We ran rev-vdW-DF2 on HiPr-amd adsorbed on Cu(111) (HiPr-amd: N,N'-diisopropylacetamidine) and found that its zero-point energy change on adsorption (ΔZPE) is 0.01 eV, its total net Bader charge summed over the adsorbate atoms is 0.04 e, its ΔΦ upon adsorption (1 adsorbate per 1.41 nm²) is -1.26 eV and its maximum harmonic vibrational wavenumber of the adsorbate is 3183 cm⁻¹.
We ran rev-vdW-DF2 on AlCl3 on the mixed aluminum/scandium-terminated Al3Sc (111) surface and found that its zero-point energy change on adsorption (ΔZPE) is 0 eV, its total net Bader charge summed over the adsorbate atoms is -1.03 e, its ΔΦ upon adsorption (1 adsorbate per 1.16 nm²) is 0.63 eV and its maximum harmonic vibrational wavenumber of the adsorbate is 495 cm⁻¹.
We ran rev-vdW-DF2 on C2H6 on the Si-terminated IrSi(011) surface (axes b < a < c) and found that its zero-point energy change on adsorption (ΔZPE) is 0.01 eV, its total net Bader charge summed over the adsorbate atoms is -0.02 e, its ΔΦ upon adsorption (1 adsorbate per 1.57 nm²) is -0.08 eV and its maximum harmonic vibrational wavenumber of the adsorbate is 3002 cm⁻¹.
We ran rev-vdW-DF2 on SiCl3N(CH3)2* on Si-terminated NbSi2(10-12) and found that its zero-point energy change on adsorption (ΔZPE) is 0.02 eV, its total net Bader charge summed over the adsorbate atoms is 0.01 e, its ΔΦ upon adsorption (1 adsorbate per 1.53 nm²) is -0.38 eV and its maximum harmonic vibrational wavenumber of the adsorbate is 3033 cm⁻¹.
When AlH2F on Ru(0001) is calculated with rev-vdW-DF2, the zero-point energy change on adsorption (ΔZPE) is 0.04 eV, the total net Bader charge summed over the adsorbate atoms is 0.51 e, the ΔΦ upon adsorption (1 adsorbate per 1.02 nm²) is 0.43 eV and the maximum harmonic vibrational wavenumber of the adsorbate is 1715 cm⁻¹.
We ran rev-vdW-DF2 on CoCp(CO)2 adsorbed on Co(0001) and found that its zero-point energy change on adsorption (ΔZPE) is -0.05 eV, its total net Bader charge summed over the adsorbate atoms is -0.96 e, its ΔΦ upon adsorption (1 adsorbate per 1.33 nm²) is -0.64 eV and its maximum harmonic vibrational wavenumber of the adsorbate is 3160 cm⁻¹.
When NHNH adsorbed on Ir(211) is calculated with rev-vdW-DF2, the zero-point energy change on adsorption (ΔZPE) is 0.09 eV, the total net Bader charge summed over the adsorbate atoms is -0.25 e, the ΔΦ upon adsorption (1 adsorbate per 1.09 nm²) is -0.94 eV and the maximum harmonic vibrational wavenumber of the adsorbate is 3339 cm⁻¹.
We ran rev-vdW-DF2 on Al(N(CH3)2)Cl2 adsorbed on Al-terminated Al3Ta(110) and found that its zero-point energy change on adsorption (ΔZPE) is 0.02 eV, its total net Bader charge summed over the adsorbate atoms is -0.92 e, its ΔΦ upon adsorption (1 adsorbate per 1.4 nm²) is 0.10 eV and its maximum harmonic vibrational wavenumber of the adsorbate is 3002 cm⁻¹.